When Zr5Sn3S (space group P63/mcm) is calculated with r2SCAN meta-GGA, the ΔHf is -0.98 eV/atom. When monoclinic AlCdCuTe3 (space group Cm) is calculated with HSE06 hybrid DFT, the computed direct band gap is 1.46 eV and the computed electronic band gap Eg with SOC included is 1.31 eV. When tetragonal Cr2Rh3 (space group I4/mmm) is calculated with r2SCAN meta-GGA, the magnetization M is 0.00 μB per atom. We ran r2SCAN meta-GGA on MnTi3Se6 (space group R-3) and found that its shear modulus of elasticity is 37 GPa and its tensile modulus is 89 GPa. When a (01-12)-oriented surface of rhombohedral Ru4SiV3 (space group R-3m) is calculated with r2SCAN meta-GGA, the WF is 3.68 eV. When the (001) surface of V2Ru3In (space group P4/mmm) is calculated with DFT (PBEsol), the surface energy per unit area is 1.72 J/m^2. We ran r2SCAN meta-GGA on tetragonal H4HfV2 (space group I4_1/a) and found that its shear modulus of elasticity is 75 GPa and its tensile modulus is 198 GPa. When orthorhombic AgF5Mg2 (space group Cmcm) is calculated with HSE06 hybrid DFT, the mean atomic volume is 12.7 A^3/atom. We ran r2SCAN meta-GGA on monoclinic C5NbTa2Ti2 (space group C2/m) and found that its shear modulus of elasticity is 223 GPa and its tensile modulus is 538 GPa. When monoclinic H8Mg3Rb2 (space group C2/m) is calculated with r2SCAN meta-GGA (remark: the crystal is unstable), the H2 release energy is 0.41 eV per molecule. When rhombohedral nickel monosulfide is calculated with r2SCAN meta-GGA, the shear modulus of elasticity is 65 GPa and the tensile modulus is 150 GPa. We ran r2SCAN meta-GGA on inverse Heusler Fe2NiSi and found that its density ρ is 7.41 g cm⁻³, its signed distance to the hull of all other phases (positive above) is 13 meV atom⁻¹, its crystal binding energy relative to isolated atoms is 4.97 eV/atom and its electronic density of states at the Fermi level N(EF) is 0.43 per eV per atom.